First-principles data

TiAlIr₂Co₈ (P4̄m2)
functional: TM
density of states N(E) averaged over approximately EF ± 0.4 eV: 1.085 states/eV per atom
spin polarization near EF: -57.93 %
maximum atom-resolved spin moment: 1.638 μ_B

YB₆ (Pm3̄m)
functional: rev-vdW-DF2
density of states N(E) averaged over approximately EF ± 0.4 eV: 0.124 states/eV per atom

Sr₂PtCu₃Ge₄ (C222), Al replacing Ge (site 3 of 3), 1 in 12
functional: HSEsol
density of states N(E) averaged over approximately EF ± 0.4 eV: 0.325 states/eV per atom

TaS2 (R-3m)
functional: LDA+SOC
density of states N(E) averaged over approximately EF ± 0.4 eV: 0.482 states/eV per atom

Ta3B2As (P63/mmc), neutral Ta interstitial, 36-atom cell
functional: TM
density of states N(E) averaged over approximately EF ± 0.4 eV: 0.280 states/eV per atom

TaPtCuZn (F4̄3m)
functional: r2SCAN meta-GGA
density of states N(E) averaged over approximately EF ± 0.4 eV: 0.367 states/eV per atom

MgZr3Pt2PdAl2 (Cm), neutral Mg-on-Pt antisite, 27-atom cell
functional: TM
density of states N(E) averaged over approximately EF ± 0.4 eV: 0.560 states/eV per atom

Bi₃TeSe₃ (P2₁/m)
functional: r2SCAN meta-GGA
density of states N(E) averaged over approximately EF ± 0.4 eV: 0.324 states/eV per atom